loss of one H atom from adsorbed CH$_{2}$C to the surface, forming CHC* and H*, on Si-terminated Mo$_{5}$Si$_{3}$(110) by rev-vdW-DF2 (remark: not checked against measurements) → ΔE of reaction with adsorbates at infinite separation 0.29 eV